Relaxed structures from a DFT study of these cases:
- a 2-atom Sb cluster on Ru(0001), with a full layer of H in fcc hollows
- a single Sb adatom on Ru(0001), with a full layer of H in fcc hollows
- a 3-atom Sb cluster on Ru(0001), with a full layer of H in fcc hollows
- a 4-atom Sb cluster on Ru(0001), with a full layer of H in fcc hollows
- a 5-atom Sb cluster on Ru(0001), with a full layer of H in fcc hollows
- a 6-atom Sb cluster on Ru(0001), with a full layer of H in fcc hollows

They can include metastable forms and reference structures, such as a clean host or a free molecule. Learned potentials proposed many of the starting structures, and made any amorphous part.

A slab (H16Ru64Sb), relaxed in r2SCAN+rVV10 with the first 32 atoms held:
81
Lattice="10.788 0 0 -5.394 9.3427 0 0 0 25.9" pbc="T T F"
Ru -0.002 1.559 2
Ru 2.695 1.559 2
Ru 5.392 1.559 2
Ru 8.089 1.559 2
Ru -1.35 3.894 2
Ru 1.347 3.894 2
Ru 4.044 3.894 2
Ru 6.741 3.894 2
Ru -2.699 6.23 2
Ru -0.002 6.23 2
Ru 2.695 6.23 2
Ru 5.392 6.23 2
Ru -4.047 8.566 2
Ru -1.35 8.566 2
Ru 1.347 8.566 2
Ru 4.044 8.566 2
Ru 1.347 0.78 4.126
Ru 4.044 0.78 4.126
Ru 6.741 0.78 4.126
Ru 9.438 0.78 4.126
Ru -0.002 3.116 4.126
Ru 2.695 3.116 4.126
Ru 5.392 3.116 4.126
Ru 8.089 3.116 4.126
Ru -1.35 5.452 4.126
Ru 1.347 5.452 4.126
Ru 4.044 5.452 4.126
Ru 6.741 5.452 4.126
Ru -2.699 7.787 4.126
Ru -0.002 7.787 4.126
Ru 2.695 7.787 4.126
Ru 5.392 7.787 4.126
Ru -0.002 1.586 6.218
Ru 2.707 1.566 6.212
Ru 5.392 1.552 6.232
Ru 8.077 1.566 6.212
Ru -1.344 3.883 6.241
Ru 1.34 3.883 6.241
Ru 4.038 3.898 6.232
Ru 6.747 3.898 6.232
Ru -2.705 6.241 6.241
Ru -0.002 6.23 6.226
Ru 2.702 6.241 6.241
Ru 5.392 6.216 6.212
Ru -4.024 8.552 6.218
Ru -1.363 8.566 6.241
Ru 1.36 8.566 6.241
Ru 4.02 8.552 6.218
H 10.785 0.001 7.416
Ru 4.055 0.784 8.339
Ru 6.729 0.784 8.34
Ru 2.704 3.124 8.339
Ru 5.392 3.116 8.333
Ru 8.08 3.124 8.339
Ru 4.041 5.44 8.339
Ru 6.743 5.44 8.339
Ru -1.35 5.452 8.338
Ru 1.346 5.452 8.337
Ru -0.002 7.787 8.338
Ru 1.363 0.79 8.44
Ru 9.421 0.79 8.44
Ru -0.002 3.155 8.354
Ru -2.665 7.768 8.354
Ru 2.661 7.768 8.354
Ru 5.392 7.769 8.441
H 2.704 0.042 9.398
H 5.393 0.007 9.374
H 8.079 0.042 9.397
H 1.385 2.326 9.397
H 4.055 2.344 9.378
H 6.729 2.344 9.378
H 9.397 2.326 9.397
H -0.002 4.678 9.394
H 2.7 4.67 9.374
H 5.392 4.66 9.378
H 8.085 4.67 9.374
H -1.346 7.006 9.394
H 1.342 7.006 9.394
H 4.073 6.981 9.397
H 6.71 6.981 9.398
Sb 10.786 0.002 10.541

A slab (H16Ru64Sb), relaxed in RPBE with the first 32 atoms held:
81
Lattice="10.788 0 0 -5.394 9.3427 0 0 0 25.9" pbc="T T F"
Ru -0.002 1.559 2
Ru 2.695 1.559 2
Ru 5.392 1.559 2
Ru 8.089 1.559 2
Ru -1.35 3.894 2
Ru 1.347 3.894 2
Ru 4.044 3.894 2
Ru 6.741 3.894 2
Ru -2.699 6.23 2
Ru -0.002 6.23 2
Ru 2.695 6.23 2
Ru 5.392 6.23 2
Ru -4.047 8.566 2
Ru -1.35 8.566 2
Ru 1.347 8.566 2
Ru 4.044 8.566 2
Ru 1.347 0.78 4.126
Ru 4.044 0.78 4.126
Ru 6.741 0.78 4.126
Ru 9.438 0.78 4.126
Ru -0.002 3.116 4.126
Ru 2.695 3.116 4.126
Ru 5.392 3.116 4.126
Ru 8.089 3.116 4.126
Ru -1.35 5.452 4.126
Ru 1.347 5.452 4.126
Ru 4.044 5.452 4.126
Ru 6.741 5.452 4.126
Ru -2.699 7.787 4.126
Ru -0.002 7.787 4.126
Ru 2.695 7.787 4.126
Ru 5.392 7.787 4.126
Ru -0.002 1.581 6.265
Ru 2.705 1.565 6.256
Ru 5.392 1.552 6.281
Ru 8.079 1.565 6.256
Ru -1.344 3.884 6.289
Ru 1.341 3.884 6.289
Ru 4.038 3.898 6.281
Ru 6.746 3.898 6.281
Ru -2.705 6.241 6.29
Ru -0.002 6.23 6.272
Ru 2.702 6.241 6.29
Ru 5.392 6.218 6.256
Ru -4.028 8.555 6.265
Ru -1.363 8.566 6.29
Ru 1.359 8.566 6.29
Ru 4.024 8.555 6.265
H 10.786 0.001 7.525
Ru 4.053 0.784 8.431
Ru 6.732 0.784 8.431
Ru 2.703 3.122 8.431
Ru 5.392 3.116 8.425
Ru 8.082 3.122 8.431
Ru -0.002 3.151 8.445
Ru 4.042 5.442 8.431
Ru 6.742 5.442 8.431
Ru -1.35 5.452 8.43
Ru 1.346 5.452 8.43
Ru -2.668 7.77 8.446
Ru -0.002 7.787 8.43
Ru 2.665 7.77 8.446
Ru 1.365 0.791 8.554
Ru 9.419 0.791 8.554
Ru 5.392 7.766 8.554
H 2.711 0.039 9.521
H 5.393 0.009 9.483
H 8.074 0.039 9.521
H 1.386 2.333 9.521
H 4.055 2.344 9.487
H 6.729 2.344 9.487
H 9.398 2.333 9.521
H -0.002 4.676 9.501
H 2.702 4.669 9.483
H 5.392 4.66 9.487
H 8.083 4.669 9.483
H -1.348 7.007 9.501
H 1.344 7.007 9.501
H 4.068 6.977 9.522
H 6.717 6.977 9.522
Sb -0.002 0.002 10.696

A slab (H16Ru64Sb), relaxed in PBEsol with the first 32 atoms held:
81
Lattice="10.788 0 0 -5.394 9.3427 0 0 0 25.9" pbc="T T F"
Ru -0.002 1.559 2
Ru 2.695 1.559 2
Ru 5.392 1.559 2
Ru 8.089 1.559 2
Ru -1.35 3.894 2
Ru 1.347 3.894 2
Ru 4.044 3.894 2
Ru 6.741 3.894 2
Ru -2.699 6.23 2
Ru -0.002 6.23 2
Ru 2.695 6.23 2
Ru 5.392 6.23 2
Ru -4.047 8.566 2
Ru -1.35 8.566 2
Ru 1.347 8.566 2
Ru 4.044 8.566 2
Ru 1.347 0.78 4.126
Ru 4.044 0.78 4.126
Ru 6.741 0.78 4.126
Ru 9.438 0.78 4.126
Ru -0.002 3.116 4.126
Ru 2.695 3.116 4.126
Ru 5.392 3.116 4.126
Ru 8.089 3.116 4.126
Ru -1.35 5.452 4.126
Ru 1.347 5.452 4.126
Ru 4.044 5.452 4.126
Ru 6.741 5.452 4.126
Ru -2.699 7.787 4.126
Ru -0.002 7.787 4.126
Ru 2.695 7.787 4.126
Ru 5.392 7.787 4.126
Ru -0.002 1.586 6.21
Ru 2.707 1.566 6.205
Ru 5.392 1.552 6.225
Ru 8.077 1.566 6.205
Ru -1.344 3.884 6.233
Ru 1.341 3.884 6.233
Ru 4.038 3.898 6.225
Ru 6.747 3.898 6.225
Ru -2.705 6.241 6.233
Ru -0.002 6.23 6.218
Ru 2.702 6.241 6.233
Ru 5.392 6.216 6.205
Ru -4.024 8.552 6.21
Ru -1.363 8.566 6.233
Ru 1.359 8.566 6.233
Ru 4.02 8.552 6.21
H 10.786 0.001 7.402
Ru 4.055 0.784 8.326
Ru 6.729 0.784 8.327
Ru 2.704 3.124 8.326
Ru 5.392 3.116 8.319
Ru 8.08 3.124 8.327
Ru -0.002 3.154 8.341
Ru 4.041 5.44 8.327
Ru 6.743 5.44 8.327
Ru -1.35 5.452 8.324
Ru 1.346 5.452 8.324
Ru -2.666 7.768 8.341
Ru -0.002 7.787 8.324
Ru 2.662 7.768 8.342
Ru 1.365 0.791 8.421
Ru 9.419 0.791 8.42
Ru 5.392 7.766 8.421
H 2.703 0.041 9.387
H 5.393 0.007 9.361
H 8.081 0.041 9.387
H 1.384 2.325 9.387
H 4.054 2.344 9.363
H 6.73 2.343 9.364
H 9.4 2.325 9.387
H -0.002 4.679 9.379
H 2.7 4.67 9.361
H 5.392 4.66 9.363
H 8.085 4.67 9.361
H -1.345 7.006 9.379
H 1.342 7.006 9.379
H 4.073 6.983 9.387
H 6.711 6.983 9.387
Sb -0.002 0.002 10.516

A slab (H16Ru64Sb2), relaxed in r2SCAN+rVV10 with the first 32 atoms held:
82
Lattice="10.788 0 0 -5.394 9.3427 0 0 0 25.9" pbc="T T F"
Ru -0.002 1.559 2
Ru 2.695 1.559 2
Ru 5.392 1.559 2
Ru 8.089 1.559 2
Ru -1.35 3.894 2
Ru 1.347 3.894 2
Ru 4.044 3.894 2
Ru 6.741 3.894 2
Ru -2.699 6.23 2
Ru -0.002 6.23 2
Ru 2.695 6.23 2
Ru 5.392 6.23 2
Ru -4.047 8.566 2
Ru -1.35 8.566 2
Ru 1.347 8.566 2
Ru 4.044 8.566 2
Ru 1.347 0.78 4.126
Ru 4.044 0.78 4.126
Ru 6.741 0.78 4.126
Ru 9.438 0.78 4.126
Ru -0.002 3.116 4.126
Ru 2.695 3.116 4.126
Ru 5.392 3.116 4.126
Ru 8.089 3.116 4.126
Ru -1.35 5.452 4.126
Ru 1.347 5.452 4.126
Ru 4.044 5.452 4.126
Ru 6.741 5.452 4.126
Ru -2.699 7.787 4.126
Ru -0.002 7.787 4.126
Ru 2.695 7.787 4.126
Ru 5.392 7.787 4.126
Ru -0.005 1.55 6.213
Ru 5.396 1.548 6.232
Ru 2.695 1.57 6.238
Ru 8.093 1.557 6.249
Ru -1.367 3.893 6.226
Ru 1.368 3.871 6.218
Ru 4.027 3.905 6.25
Ru 6.752 3.896 6.232
Ru -2.701 6.24 6.213
Ru -0.027 6.245 6.224
Ru 2.726 6.224 6.218
Ru 5.383 6.225 6.238
Ru -4.045 8.565 6.232
Ru -1.36 8.563 6.213
Ru 1.34 8.581 6.226
Ru 4.05 8.573 6.213
H 0.011 4.691 7.453
H 1.338 6.989 7.453
Ru 1.351 0.768 8.332
Ru 4.036 0.788 8.327
Ru 6.742 0.819 8.341
Ru 9.449 0.774 8.338
Ru 5.393 3.116 8.329
Ru 8.056 3.095 8.341
Ru 6.729 5.454 8.327
Ru -2.712 7.795 8.335
Ru 5.405 7.79 8.333
Ru 0 3.086 8.431
Ru 2.73 3.088 8.352
Ru 4.085 5.436 8.352
Ru 2.723 7.801 8.431
Ru -1.389 5.444 8.468
Ru 1.368 5.439 8.519
Ru -0.014 7.825 8.468
H -0.001 0.001 9.384
H 2.679 0.004 9.373
H 5.349 0.01 9.405
H 8.149 0.013 9.385
H 1.33 2.289 9.388
H 4.047 2.322 9.387
H 6.742 2.337 9.401
H 9.458 2.281 9.385
H 2.726 4.655 9.403
H 5.407 4.678 9.387
H 8.06 4.707 9.405
H -1.386 7.03 9.415
H 4.077 7.048 9.389
H 6.731 7.021 9.373
Sb -0.147 4.557 10.601
Sb 1.374 7.193 10.601

A slab (H16Ru64Sb2, net moment 2.2 μB), relaxed in r2SCAN+rVV10 with the first 32 atoms held:
82
Lattice="10.788 0 0 -5.394 9.3427 0 0 0 25.9" pbc="T T F"
Ru -0.002 1.559 2
Ru 2.695 1.559 2
Ru 5.392 1.559 2
Ru 8.089 1.559 2
Ru -1.35 3.894 2
Ru 1.347 3.894 2
Ru 4.044 3.894 2
Ru 6.741 3.894 2
Ru -2.699 6.23 2
Ru -0.002 6.23 2
Ru 2.695 6.23 2
Ru 5.392 6.23 2
Ru -4.047 8.566 2
Ru -1.35 8.566 2
Ru 1.347 8.566 2
Ru 4.044 8.566 2
Ru 1.347 0.78 4.126
Ru 4.044 0.78 4.126
Ru 6.741 0.78 4.126
Ru 9.438 0.78 4.126
Ru -0.002 3.116 4.126
Ru 2.695 3.116 4.126
Ru 5.392 3.116 4.126
Ru 8.089 3.116 4.126
Ru -1.35 5.452 4.126
Ru 1.347 5.452 4.126
Ru 4.044 5.452 4.126
Ru 6.741 5.452 4.126
Ru -2.699 7.787 4.126
Ru -0.002 7.787 4.126
Ru 2.695 7.787 4.126
Ru 5.392 7.787 4.126
Ru -0.002 1.55 6.229
Ru 2.691 1.568 6.238
Ru 5.392 1.559 6.227
Ru 8.094 1.568 6.238
Ru -1.373 3.881 6.215
Ru 1.369 3.881 6.215
Ru 4.034 3.894 6.238
Ru 6.751 3.894 6.238
Ru -2.706 6.234 6.229
Ru 2.703 6.234 6.229
Ru 5.392 6.225 6.227
Ru -0.002 6.256 6.216
Ru -4.043 8.568 6.227
Ru -1.345 8.557 6.238
Ru 1.341 8.557 6.238
Ru 4.039 8.568 6.227
H -0.002 4.673 7.438
Ru 1.354 0.766 8.339
Ru 4.043 0.779 8.337
Ru 6.742 0.779 8.337
Ru 9.43 0.766 8.339
Ru 2.732 3.095 8.348
Ru 5.392 3.118 8.337
Ru 8.053 3.095 8.348
Ru 4.06 5.452 8.339
Ru 6.725 5.452 8.339
Ru -2.707 7.801 8.339
Ru -0.002 7.829 8.348
Ru 2.704 7.801 8.339
Ru 5.392 7.787 8.33
Ru -0.002 3.081 8.434
Ru -1.38 5.469 8.434
Ru 1.377 5.469 8.434
H 5.392 0.007 9.391
H 1.332 2.29 9.387
H 4.048 2.335 9.39
H 6.736 2.335 9.39
H 9.452 2.29 9.387
H 2.729 4.709 9.387
H 5.392 4.679 9.383
H 8.055 4.709 9.387
H -1.399 7.02 9.387
H 1.395 7.02 9.387
H 4.052 7.014 9.372
H 6.732 7.014 9.372
H -2.704 9.341 9.383
H 2.701 9.341 9.383
H 5.392 9.335 9.372
Sb -0.002 4.673 10.54
Sb -0.004 4.667 13.168

A slab (H16Ru64Sb2), relaxed in RPBE with the first 32 atoms held:
82
Lattice="10.788 0 0 -5.394 9.3427 0 0 0 25.9" pbc="T T F"
Ru -0.002 1.559 2
Ru 2.695 1.559 2
Ru 5.392 1.559 2
Ru 8.089 1.559 2
Ru -1.35 3.894 2
Ru 1.347 3.894 2
Ru 4.044 3.894 2
Ru 6.741 3.894 2
Ru -2.699 6.23 2
Ru -0.002 6.23 2
Ru 2.695 6.23 2
Ru 5.392 6.23 2
Ru -4.047 8.566 2
Ru -1.35 8.566 2
Ru 1.347 8.566 2
Ru 4.044 8.566 2
Ru 1.347 0.78 4.126
Ru 4.044 0.78 4.126
Ru 6.741 0.78 4.126
Ru 9.438 0.78 4.126
Ru -0.002 3.116 4.126
Ru 2.695 3.116 4.126
Ru 5.392 3.116 4.126
Ru 8.089 3.116 4.126
Ru -1.35 5.452 4.126
Ru 1.347 5.452 4.126
Ru 4.044 5.452 4.126
Ru 6.741 5.452 4.126
Ru -2.699 7.787 4.126
Ru -0.002 7.787 4.126
Ru 2.695 7.787 4.126
Ru 5.392 7.787 4.126
Ru 5.397 1.548 6.278
Ru -0.004 1.551 6.258
Ru 2.696 1.568 6.286
Ru 8.093 1.557 6.298
Ru -1.363 3.893 6.275
Ru 1.364 3.874 6.264
Ru 4.029 3.903 6.298
Ru 6.752 3.896 6.278
Ru -2.7 6.238 6.257
Ru -0.023 6.242 6.274
Ru 2.722 6.225 6.264
Ru 5.384 6.225 6.286
Ru -4.045 8.564 6.281
Ru -1.358 8.563 6.257
Ru 1.341 8.577 6.275
Ru 4.05 8.572 6.259
H 0.015 4.693 7.544
H 1.338 6.984 7.545
Ru 1.352 0.77 8.424
Ru 4.038 0.785 8.417
Ru 6.743 0.815 8.432
Ru 9.447 0.775 8.425
Ru 2.726 3.092 8.441
Ru 5.393 3.115 8.423
Ru 8.06 3.096 8.432
Ru 4.079 5.437 8.441
Ru 6.734 5.454 8.417
Ru -2.704 7.79 8.423
Ru 5.404 7.788 8.424
Ru 0.002 3.083 8.538
Ru 2.726 7.801 8.538
Ru -1.39 5.447 8.579
Ru 1.374 5.436 8.644
Ru -0.017 7.824 8.579
H 0.002 -0.001 9.489
H 2.679 0.004 9.478
H 5.348 0.017 9.528
H 8.15 0.017 9.505
H 1.334 2.287 9.51
H 4.048 2.322 9.491
H 6.741 2.337 9.507
H 9.455 2.277 9.505
H 2.734 4.651 9.536
H 5.408 4.677 9.491
H 8.055 4.703 9.528
H 4.081 7.045 9.51
H 6.73 7.022 9.478
H -1.388 7.03 9.55
Sb -0.159 4.546 10.758
Sb 1.378 7.208 10.758

A slab (H16Ru64Sb2), relaxed in PBEsol with the first 32 atoms held:
82
Lattice="10.788 0 0 -5.394 9.3427 0 0 0 25.9" pbc="T T F"
Ru -0.002 1.559 2
Ru 2.695 1.559 2
Ru 5.392 1.559 2
Ru 8.089 1.559 2
Ru -1.35 3.894 2
Ru 1.347 3.894 2
Ru 4.044 3.894 2
Ru 6.741 3.894 2
Ru -2.699 6.23 2
Ru -0.002 6.23 2
Ru 2.695 6.23 2
Ru 5.392 6.23 2
Ru -4.047 8.566 2
Ru -1.35 8.566 2
Ru 1.347 8.566 2
Ru 4.044 8.566 2
Ru 1.347 0.78 4.126
Ru 4.044 0.78 4.126
Ru 6.741 0.78 4.126
Ru 9.438 0.78 4.126
Ru -0.002 3.116 4.126
Ru 2.695 3.116 4.126
Ru 5.392 3.116 4.126
Ru 8.089 3.116 4.126
Ru -1.35 5.452 4.126
Ru 1.347 5.452 4.126
Ru 4.044 5.452 4.126
Ru 6.741 5.452 4.126
Ru -2.699 7.787 4.126
Ru -0.002 7.787 4.126
Ru 2.695 7.787 4.126
Ru 5.392 7.787 4.126
Ru -0.004 1.548 6.207
Ru 5.397 1.548 6.225
Ru 2.696 1.568 6.229
Ru 8.092 1.557 6.239
Ru -1.368 3.889 6.221
Ru 1.37 3.87 6.212
Ru 4.03 3.903 6.24
Ru 6.753 3.896 6.225
Ru -2.703 6.239 6.207
Ru -0.026 6.244 6.22
Ru 2.728 6.222 6.213
Ru 5.385 6.225 6.229
Ru -4.044 8.564 6.225
Ru -1.36 8.565 6.207
Ru 1.342 8.583 6.221
Ru 4.051 8.573 6.208
H 0.014 4.685 7.43
H 1.344 6.989 7.43
Ru 1.352 0.77 8.319
Ru 4.037 0.787 8.318
Ru 6.744 0.816 8.335
Ru 9.447 0.775 8.323
Ru 2.729 3.091 8.34
Ru 5.394 3.115 8.319
Ru 8.06 3.095 8.335
Ru 4.082 5.435 8.34
Ru 6.732 5.454 8.318
Ru -2.709 7.793 8.323
Ru 5.404 7.788 8.32
Ru 0.003 3.081 8.409
Ru -1.392 5.448 8.436
Ru -0.02 7.825 8.436
Ru 2.727 7.801 8.41
Ru 1.372 5.437 8.494
H 0 0.001 9.366
H 2.682 0.003 9.36
H 5.358 0.018 9.393
H 8.14 0.014 9.378
H 1.339 2.294 9.38
H 4.051 2.322 9.373
H 6.738 2.339 9.388
H 9.453 2.288 9.378
H 2.73 4.653 9.396
H 5.41 4.674 9.372
H 8.059 4.695 9.393
H -1.381 7.027 9.405
H 4.077 7.037 9.38
H 6.734 7.02 9.36
Sb -0.15 4.564 10.57
Sb 1.367 7.193 10.57

A slab (H16Ru64Sb2, net moment 1.3 μB), relaxed in RPBE with the first 32 atoms held:
82
Lattice="10.788 0 0 -5.394 9.3427 0 0 0 25.9" pbc="T T F"
Ru -0.002 1.559 2
Ru 2.695 1.559 2
Ru 5.392 1.559 2
Ru 8.089 1.559 2
Ru -1.35 3.894 2
Ru 1.347 3.894 2
Ru 4.044 3.894 2
Ru 6.741 3.894 2
Ru -2.699 6.23 2
Ru -0.002 6.23 2
Ru 2.695 6.23 2
Ru 5.392 6.23 2
Ru -4.047 8.566 2
Ru -1.35 8.566 2
Ru 1.347 8.566 2
Ru 4.044 8.566 2
Ru 1.347 0.78 4.126
Ru 4.044 0.78 4.126
Ru 6.741 0.78 4.126
Ru 9.438 0.78 4.126
Ru -0.002 3.116 4.126
Ru 2.695 3.116 4.126
Ru 5.392 3.116 4.126
Ru 8.089 3.116 4.126
Ru -1.35 5.452 4.126
Ru 1.347 5.452 4.126
Ru 4.044 5.452 4.126
Ru 6.741 5.452 4.126
Ru -2.699 7.787 4.126
Ru -0.002 7.787 4.126
Ru 2.695 7.787 4.126
Ru 5.392 7.787 4.126
Ru -0.002 1.555 6.277
Ru 2.692 1.567 6.286
Ru 5.392 1.559 6.274
Ru 8.093 1.567 6.286
Ru -1.367 3.885 6.256
Ru 1.364 3.885 6.256
Ru 4.035 3.894 6.286
Ru 6.749 3.894 6.286
Ru -2.702 6.232 6.277
Ru -0.002 6.25 6.256
Ru 2.699 6.232 6.277
Ru 5.392 6.226 6.275
Ru -4.044 8.568 6.275
Ru -1.345 8.559 6.286
Ru 1.342 8.559 6.286
Ru 4.04 8.568 6.275
H -0.002 4.673 7.529
Ru 1.353 0.769 8.431
Ru 4.042 0.78 8.431
Ru 6.742 0.78 8.431
Ru 9.431 0.769 8.431
Ru 2.725 3.099 8.436
Ru 5.392 3.117 8.431
Ru 8.059 3.099 8.436
Ru 4.057 5.452 8.431
Ru 6.728 5.452 8.431
Ru -2.705 7.798 8.431
Ru -0.002 7.822 8.436
Ru 2.702 7.798 8.431
Ru 5.392 7.787 8.424
Ru -0.002 3.082 8.549
Ru -1.38 5.469 8.549
Ru 1.376 5.468 8.549
H 5.392 0.003 9.497
H 1.333 2.291 9.511
H 4.045 2.337 9.497
H 6.739 2.337 9.497
H 9.452 2.292 9.511
H 2.728 4.708 9.512
H 5.392 4.679 9.491
H 8.057 4.708 9.512
H -1.398 7.02 9.512
H 1.393 7.02 9.512
H 4.053 7.014 9.482
H 6.731 7.014 9.482
H -2.704 9.342 9.491
H 2.7 9.342 9.492
H 5.392 9.333 9.482
Sb -0.002 4.673 10.729
Sb 0 4.676 13.381

A slab (H16Ru64Sb2, net moment 1.1 μB), relaxed in PBEsol with the first 32 atoms held:
82
Lattice="10.788 0 0 -5.394 9.3427 0 0 0 25.9" pbc="T T F"
Ru -0.002 1.559 2
Ru 2.695 1.559 2
Ru 5.392 1.559 2
Ru 8.089 1.559 2
Ru -1.35 3.894 2
Ru 1.347 3.894 2
Ru 4.044 3.894 2
Ru 6.741 3.894 2
Ru -2.699 6.23 2
Ru -0.002 6.23 2
Ru 2.695 6.23 2
Ru 5.392 6.23 2
Ru -4.047 8.566 2
Ru -1.35 8.566 2
Ru 1.347 8.566 2
Ru 4.044 8.566 2
Ru 1.347 0.78 4.126
Ru 4.044 0.78 4.126
Ru 6.741 0.78 4.126
Ru 9.438 0.78 4.126
Ru -0.002 3.116 4.126
Ru 2.695 3.116 4.126
Ru 5.392 3.116 4.126
Ru 8.089 3.116 4.126
Ru -1.35 5.452 4.126
Ru 1.347 5.452 4.126
Ru 4.044 5.452 4.126
Ru 6.741 5.452 4.126
Ru -2.699 7.787 4.126
Ru -0.002 7.787 4.126
Ru 2.695 7.787 4.126
Ru 5.392 7.787 4.126
Ru -0.002 1.551 6.222
Ru 2.692 1.567 6.229
Ru 5.392 1.559 6.22
Ru 8.093 1.567 6.229
Ru -1.373 3.882 6.208
Ru 1.369 3.882 6.208
Ru 4.035 3.893 6.229
Ru 6.749 3.893 6.229
Ru -2.705 6.234 6.222
Ru 2.702 6.234 6.222
Ru 5.392 6.226 6.22
Ru -0.002 6.256 6.208
Ru -4.044 8.568 6.22
Ru -1.345 8.559 6.229
Ru 1.341 8.559 6.229
Ru 4.04 8.568 6.22
H -0.002 4.673 7.419
Ru 1.354 0.768 8.326
Ru 4.042 0.779 8.325
Ru 6.742 0.779 8.325
Ru 9.431 0.768 8.326
Ru 2.728 3.097 8.336
Ru 5.392 3.118 8.325
Ru 8.057 3.097 8.336
Ru 4.057 5.452 8.326
Ru 6.727 5.452 8.326
Ru -2.706 7.799 8.326
Ru -0.002 7.825 8.336
Ru 2.702 7.799 8.326
Ru 5.392 7.787 8.319
Ru -0.002 3.076 8.412
Ru -1.384 5.471 8.412
Ru 1.381 5.471 8.412
H 5.392 0.009 9.376
H 1.335 2.297 9.38
H 4.05 2.333 9.375
H 6.734 2.333 9.375
H 9.449 2.297 9.38
H 2.724 4.703 9.38
H 5.392 4.679 9.368
H 8.061 4.703 9.38
H -1.391 7.018 9.38
H 1.387 7.019 9.38
H 4.051 7.013 9.359
H 6.733 7.013 9.359
H -2.704 9.342 9.368
H 2.7 9.342 9.368
H 5.392 9.335 9.359
Sb -0.002 4.673 10.536
Sb -0.005 4.682 13.125

A slab (H16Ru64Sb3), relaxed in r2SCAN+rVV10 with the first 32 atoms held:
83
Lattice="10.788 0 0 -5.394 9.3427 0 0 0 25.9" pbc="T T F"
Ru -0.002 1.559 2
Ru 2.695 1.559 2
Ru 5.392 1.559 2
Ru 8.089 1.559 2
Ru -1.35 3.894 2
Ru 1.347 3.894 2
Ru 4.044 3.894 2
Ru 6.741 3.894 2
Ru -2.699 6.23 2
Ru -0.002 6.23 2
Ru 2.695 6.23 2
Ru 5.392 6.23 2
Ru -4.047 8.566 2
Ru -1.35 8.566 2
Ru 1.347 8.566 2
Ru 4.044 8.566 2
Ru 1.347 0.78 4.126
Ru 4.044 0.78 4.126
Ru 6.741 0.78 4.126
Ru 9.438 0.78 4.126
Ru -0.002 3.116 4.126
Ru 2.695 3.116 4.126
Ru 5.392 3.116 4.126
Ru 8.089 3.116 4.126
Ru -1.35 5.452 4.126
Ru 1.347 5.452 4.126
Ru 4.044 5.452 4.126
Ru 6.741 5.452 4.126
Ru -2.699 7.787 4.126
Ru -0.002 7.787 4.126
Ru 2.695 7.787 4.126
Ru 5.392 7.787 4.126
Ru 2.695 1.55 6.203
Ru 8.089 1.541 6.239
Ru -0.003 1.56 6.242
Ru 5.394 1.56 6.242
Ru -1.335 3.904 6.239
Ru 1.333 3.883 6.222
Ru 4.056 3.883 6.223
Ru 6.724 3.904 6.239
Ru -2.699 6.228 6.243
Ru -0.018 6.226 6.222
Ru 2.695 6.231 6.25
Ru 5.409 6.225 6.223
Ru -4.04 8.571 6.203
Ru -1.359 8.571 6.203
Ru 1.342 8.582 6.222
Ru 4.047 8.583 6.222
H 2.693 4.708 7.501
H 1.375 6.993 7.501
H 4.012 6.993 7.502
Ru 1.354 0.776 8.332
Ru 4.036 0.776 8.331
Ru 6.735 0.823 8.336
Ru 9.443 0.822 8.336
Ru -0.036 3.091 8.336
Ru 5.425 3.09 8.337
Ru 8.088 3.116 8.327
Ru -1.39 5.436 8.336
Ru 6.78 5.436 8.337
Ru -2.699 7.797 8.331
Ru 2.694 3.074 8.399
Ru -0.039 7.809 8.4
Ru 5.428 7.809 8.399
Ru 1.301 5.426 8.597
Ru 4.089 5.426 8.596
Ru 2.694 7.839 8.597
H 0.069 0.031 9.377
H 2.695 0.002 9.389
H 5.32 0.031 9.377
H 8.089 0.071 9.424
H -1.35 2.337 9.395
H 1.357 2.261 9.377
H 4.03 2.261 9.378
H 6.74 2.336 9.397
H -0.061 4.638 9.424
H 5.451 4.639 9.424
H -2.698 4.674 9.397
H -3.988 7.058 9.378
H -1.412 7.056 9.378
Sb 2.696 4.408 10.653
Sb 1.117 7.141 10.654
Sb 4.274 7.141 10.654
